1. CdZn4S5 [R3m], temperature: 300: Boltzmann equation in r2SCAN r²SCAN-calculated mean κ_ph at 300 K 10.8 W/(m K), lattice thermal conductivity along the least conductive direction at 300 K (BTE, r2SCAN) 8.35 W/(m K), r2SCAN Boltzmann-transport lattice thermal conductivity anisotropy (highest/lowest direction) at 300 K 1.44, mean phonon Γ/ω at 300 K (r2SCAN BTE) 1.86 %, wave-like tunneling fraction of the lattice thermal conductivity at 300 K from the Boltzmann transport equation with r2SCAN 1.37 %
2. PbLa₄Si₃O₁₃ [P6₃, #173], temperature: 300: Boltzmann equation in r2SCAN r²SCAN-calculated mean κ_ph at 300 K 1.1 W/(m K), lattice thermal conductivity along the least conductive direction at 300 K (BTE, r2SCAN) 1.01 W/(m K), r2SCAN Boltzmann-transport lattice thermal conductivity anisotropy (highest/lowest direction) at 300 K 1.28, mean fractional phonon linewidth ⟨Γ/ω⟩ at T = 300 K from r²SCAN 5.1 %, wave-like tunneling fraction of the lattice thermal conductivity at 300 K from the Boltzmann transport equation with r2SCAN 49.85 %
3. Gd₂MgSiO₆ [P2₁/c, #14], temperature: 300: Boltzmann equation in r2SCAN (remark: without scattering by spins) r²SCAN-calculated mean κ_ph at 300 K 7.9 W/(m K), lattice thermal conductivity along the least conductive direction at 300 K (BTE, r2SCAN) 6.71 W/(m K), r2SCAN Boltzmann-transport lattice thermal conductivity anisotropy (highest/lowest direction) at 300 K 1.31
4. Tl₂MgNiAl₁₀F₃₆ [P-1, #2], temperature: 300: Boltzmann equation in r2SCAN (remark: without scattering by spins) r²SCAN-calculated mean κ_ph at 300 K 2.6 W/(m K), lattice thermal conductivity along the least conductive direction at 300 K (BTE, r2SCAN) 2.25 W/(m K), r2SCAN Boltzmann-transport lattice thermal conductivity anisotropy (highest/lowest direction) at 300 K 1.34
5. Ca₂Mg(CO₃)₃ [Cc, #9], temperature: 300: Boltzmann equation in r2SCAN r²SCAN-calculated mean κ_ph at 300 K 1.31 W/(m K), lattice thermal conductivity along the least conductive direction at 300 K (BTE, r2SCAN) 1.07 W/(m K), r2SCAN Boltzmann-transport lattice thermal conductivity anisotropy (highest/lowest direction) at 300 K 1.60, mean phonon Γ/ω at 300 K (r2SCAN BTE) 6.10 %, wave-like tunneling fraction of the lattice thermal conductivity at 300 K from the Boltzmann transport equation with r2SCAN 48.00 %
6. ZnGaGeN₃ [Cc, #9], temperature: 300: Boltzmann equation in r2SCAN r²SCAN-calculated mean κ_ph at 300 K 72.2 W/(m K), lattice thermal conductivity along the least conductive direction at 300 K (BTE, r2SCAN) 68.92 W/(m K), r2SCAN Boltzmann-transport lattice thermal conductivity anisotropy (highest/lowest direction) at 300 K 1.09, mean phonon Γ/ω at 300 K (r2SCAN BTE) 0.62 %, wave-like tunneling fraction of the lattice thermal conductivity at 300 K from the Boltzmann transport equation with r2SCAN 0.25 %
7. Sc₂Sn₃TeO₁₂ [Cmmm, #65], temperature: 300: Boltzmann equation in r2SCAN r²SCAN-calculated mean κ_ph at 300 K 22.5 W/(m K), lattice thermal conductivity along the least conductive direction at 300 K (BTE, r2SCAN) 17.82 W/(m K), r2SCAN Boltzmann-transport lattice thermal conductivity anisotropy (highest/lowest direction) at 300 K 1.48, mean phonon Γ/ω at 300 K (r2SCAN BTE) 0.97 %, wave-like tunneling fraction of the lattice thermal conductivity at 300 K from the Boltzmann transport equation with r2SCAN 1.77 %
8. SnGe₂Si [I-42d, #122], temperature: 300: Boltzmann equation in r2SCAN r²SCAN-calculated mean κ_ph at 300 K 28.9 W/(m K), lattice thermal conductivity along the least conductive direction at 300 K (BTE, r2SCAN) 26.45 W/(m K), r2SCAN Boltzmann-transport lattice thermal conductivity anisotropy (highest/lowest direction) at 300 K 1.14, mean phonon Γ/ω at 300 K (r2SCAN BTE) 0.26 %, wave-like tunneling fraction of the lattice thermal conductivity at 300 K from the Boltzmann transport equation with r2SCAN 0.56 %
9. BaGeSi [Pmn2₁, #31], temperature: 300: Boltzmann equation in r2SCAN r²SCAN-calculated mean κ_ph at 300 K 1.09 W/(m K), lattice thermal conductivity along the least conductive direction at 300 K (BTE, r2SCAN) 0.94 W/(m K), r2SCAN Boltzmann-transport lattice thermal conductivity anisotropy (highest/lowest direction) at 300 K 1.29, mean phonon Γ/ω at 300 K (r2SCAN BTE) 2.57 %, wave-like tunneling fraction of the lattice thermal conductivity at 300 K from the Boltzmann transport equation with r2SCAN 9.50 %
10. NdTiTaO₆ [Pna2₁, #33], temperature: 300: Boltzmann equation in r2SCAN r²SCAN-calculated mean κ_ph at 300 K 5.01 W/(m K), lattice thermal conductivity along the least conductive direction at 300 K (BTE, r2SCAN) 3.48 W/(m K), r2SCAN Boltzmann-transport lattice thermal conductivity anisotropy (highest/lowest direction) at 300 K 1.98, mean fractional phonon linewidth ⟨Γ/ω⟩ at T = 300 K from r²SCAN 2.2 %, wave-like tunneling fraction of the lattice thermal conductivity at 300 K from the Boltzmann transport equation with r2SCAN 12.00 %
11. CaDy₂Ta₂WN₆ [Cmcm, #63], temperature: 300: Boltzmann equation in r2SCAN r²SCAN-calculated mean κ_ph at 300 K 26.9 W/(m K), lattice thermal conductivity along the least conductive direction at 300 K (BTE, r2SCAN) 22.67 W/(m K), r2SCAN Boltzmann-transport lattice thermal conductivity anisotropy (highest/lowest direction) at 300 K 1.31, mean phonon Γ/ω at 300 K (r2SCAN BTE) 0.39 %, wave-like tunneling fraction of the lattice thermal conductivity at 300 K from the Boltzmann transport equation with r2SCAN 0.68 %